compound & symmetry & functional & result \\
\hline
In5GaAs2P4 & P1 & PET-OMAD-S (machine-learned potential) & G$_{H}$ 29.56 GPa; Young's modulus (Voigt–Reuss–Hill average) 76.54 GPa; frequency of the highest optical mode at Γ in the computed cell 340.9 1/cm; ΔH$_{mix}$ relative to Ga$_{3}$AsP$_{2}$ (Cmc21) and In$_{3}$AsP$_{2}$ (Cmc21) 4.395 meV atom⁻¹; Poisson's ratio (Hill) 0.295; empirical Vickers hardness estimate 4.464 GPa \\
Cr2Te3 & R-3 & PET-OMat-S (machine-learned potential) & G$_{H}$ 26.40 GPa; Young's modulus (Voigt–Reuss–Hill average) 62.72 GPa; elastic stiffness constant C$_{11}$ 70.78 GPa; elastic stiffness constant C$_{12}$ 16.98 GPa; elastic stiffness constant C$_{13}$ 19.48 GPa; elastic stiffness constant C$_{33}$ 50.79 GPa \\
monoclinic CuAg$_{2}$TeS$_{3}$Cl & #8 & PET-OMat-S+D3(BJ) (machine-learned potential) & G$_{H}$ 9.91 GPa; Young's modulus (Voigt–Reuss–Hill average) 27.73 GPa; frequency of the highest optical mode at Γ in the computed cell 353.6 1/cm; ΔH$_{mix}$ relative to Cu$_{3}$TeS$_{3}$Cl (R3m) and Ag$_{3}$TeS$_{3}$Cl (R3m) -5.049 meV atom⁻¹; Poisson's ratio (Hill) 0.399; speed of sound (longitudinal, polycrystalline) 3.438 km/s \\
GeSi5 & C2/m & MACE-MPA-0 (machine-learned potential) & G$_{H}$ 47.30 GPa; Young's modulus (Voigt–Reuss–Hill average) 119.3 GPa; Poisson's ratio (Hill) 0.261; empirical Vickers hardness estimate 7.143 GPa; speed of sound (longitudinal, polycrystalline) 7.202 km/s; transverse elastic wave velocity in the polycrystal 4.093 km/s \\
orthorhombic Pt$_{4}$Ni$_{2}$Si$_{3}$ & #38 & PET-OMat-S (machine-learned potential) & G$_{H}$ 53.86 GPa; Young's modulus (Voigt–Reuss–Hill average) 147.8 GPa; frequency of the highest optical mode at Γ in the computed cell 403.3 1/cm \\
cubic Ga$_{4}$Sb$_{3}$As & #215 & PET-OMat-S (machine-learned potential) & G$_{H}$ 29.89 GPa; Young's modulus (Voigt–Reuss–Hill average) 74.05 GPa; ΔH$_{mix}$ relative to GaSb (F$\bar{4}$3m) and GaAs (F$\bar{4}$3m) 17.33 meV atom⁻¹; Poisson's ratio (Hill) 0.238; empirical Vickers hardness estimate 4.514 GPa; speed of sound (longitudinal, polycrystalline) 4.070 km/s \\
rhombohedral Y$_{3}$GaO$_{6}$ & #146 & SevenNet-0 (machine-learned potential) & G$_{H}$ 57.21 GPa; Young's modulus (Voigt–Reuss–Hill average) 151.2 GPa; frequency of the highest optical mode at Γ in the computed cell 584.5 1/cm; ΔH$_{mix}$ relative to Y$_{2}$O$_{3}$ (R$\bar{3}$c) and Ga$_{2}$O$_{3}$ (R$\bar{3}$c) 42.67 meV atom⁻¹; Poisson's ratio (Hill) 0.321; speed of sound (longitudinal, polycrystalline) 6.403 km/s \\
Mg2SnZnO4 & Cmmm & SevenNet-l3i5 (machine-learned potential) & G$_{H}$ 33.70 GPa; Young's modulus (Voigt–Reuss–Hill average) 93.53 GPa; frequency of the highest optical mode at Γ in the computed cell 490.3 1/cm; Poisson's ratio (Hill) 0.388; speed of sound (longitudinal, polycrystalline) 5.917 km/s; transverse elastic wave velocity in the polycrystal 2.534 km/s \\
monoclinic Mg$_{6}$SbAs$_{3}$ & #8 & PET-MAD-S 1.6 (machine-learned potential) & G$_{H}$ 23.21 GPa; Young's modulus (Voigt–Reuss–Hill average) 59.96 GPa; frequency of the highest optical mode at Γ in the computed cell 347.8 1/cm; ΔH$_{mix}$ relative to Mg$_{3}$Sb$_{2}$ (P$\bar{3}$m1) and Mg$_{3}$As$_{2}$ (P$\bar{3}$m1) 15.23 meV atom⁻¹; Poisson's ratio (Hill) 0.292; speed of sound (longitudinal, polycrystalline) 4.672 km/s \\
Al2In4SbAs4P & P1 & DFT (PBEsol) & G$_{H}$ 29.34 GPa; Young's modulus (Voigt–Reuss–Hill average) 75.63 GPa; frequency of the highest optical mode at Γ in the computed cell 388.6 1/cm; ΔH$_{mix}$ relative to In$_{6}$SbAs$_{4}$P (Cm) and Al$_{6}$SbAs$_{4}$P (Cm) 4.037 meV atom⁻¹; Poisson's ratio (Hill) 0.289; empirical Vickers hardness estimate 4.431 GPa \\
rhombohedral LiCo$_{3}$Fe$_{3}$Si$_{3}$Ge & #160 & PET-OMat-S (machine-learned potential) & G$_{H}$ 78.53 GPa; Young's modulus (Voigt–Reuss–Hill average) 204.0 GPa; elastic stiffness constant C$_{11}$ 297.6 GPa; elastic stiffness constant C$_{12}$ 131.4 GPa; elastic stiffness constant C$_{13}$ 83.03 GPa; elastic stiffness constant C$_{33}$ 332.3 GPa \\
monoclinic CsRbGe$_{2}$Cl$_{6}$ & #6 & PET-OMat-S (machine-learned potential) & G$_{H}$ 2.52 GPa; Young's modulus (Voigt–Reuss–Hill average) 6.66 GPa; frequency of the highest optical mode at Γ in the computed cell 307.9 1/cm; ΔH$_{mix}$ relative to RbGeCl$_{3}$ (P21/m) and CsGeCl$_{3}$ (P21/m) 1.617 meV atom⁻¹; Poisson's ratio (Hill) 0.323; speed of sound (longitudinal, polycrystalline) 1.905 km/s \\